Q: What does r2SCAN give for wurtzite GaN (+3% biaxial strain in the (11-20) plane)?
A: The E_strain is 25.36 meV/atom and the direction-averaged in-plane stress σ_ip (positive for tension) is 11.58 GPa.